Computed values

* UBi2 (uranium dibismuthide) [P4/nmm], (001) facet, 8.8 Å film: rVV10 (remark: not the ground state) density of electronic states g(E) within roughly 0.2 eV on either side of the Fermi level 1.688 states/eV per atom, spin polarization near the Fermi level 57.36 %, largest on-site spin moment 2.173 μB
* Au2CaSr2 [P4/mbm], (100) facet, 12.1 Å film: HSE06 density of electronic states g(E) within roughly 0.2 eV on either side of the Fermi level 0.532 states/eV per atom
* Mg4PdAu2, (0001) film, about 15 Å thick (on the ordered crystal's own axes), with Ag for the outermost Mg: HSE06 density of electronic states g(E) within roughly 0.2 eV on either side of the Fermi level 0.301 states/eV per atom
* Ir3CuZn4 [I4/mmm], (100) surface, 10.5 Å film: HSE06 density of electronic states g(E) within roughly 0.2 eV on either side of the Fermi level 0.247 states/eV per atom
* MnFePdNi [P3m1]: r2SCAN density of electronic states g(E) within roughly 0.2 eV on either side of the Fermi level 0.544 states/eV per atom, mean Fermi speed 4.444 10⁵ m/s, spin polarization near the Fermi level -45.53 %, largest on-site spin moment 3.648 μB
* AgIn4 [I4/m], (110) facet, 9.8 Å film: HSE06 (remark: doubtful: the k-mesh, or the interpolation on it, may be too coarse) density of electronic states g(E) within roughly 0.2 eV on either side of the Fermi level 0.379 states/eV per atom
* SSb4Sc5 [I4/mmm], (001) facet, 14.2 Å film: v2-sregTM density of electronic states g(E) within roughly 0.2 eV on either side of the Fermi level 0.269 states/eV per atom
* CaPtZnAl2 [I4mm], (100) surface, 12.4 Å film: LDA density of electronic states g(E) within roughly 0.2 eV on either side of the Fermi level 0.573 states/eV per atom
* Al3Ta2 [Fdd2], (100) facet, 6.8 Å film: PBEsol density of electronic states g(E) within roughly 0.2 eV on either side of the Fermi level 0.526 states/eV per atom
* GaGeMg4Pt2 [P-6m2]: r2SCAN density of electronic states g(E) within roughly 0.2 eV on either side of the Fermi level 0.148 states/eV per atom
* Co6HfSi6 [P6/mmm], (10-11) facet, 7.3 Å film: HSE06 density of electronic states g(E) within roughly 0.2 eV on either side of the Fermi level 0.358 states/eV per atom
* In2Mg [C2/c], (001) facet, 20.6 Å film: r2SCAN+D3(BJ) density of electronic states g(E) within roughly 0.2 eV on either side of the Fermi level 0.366 states/eV per atom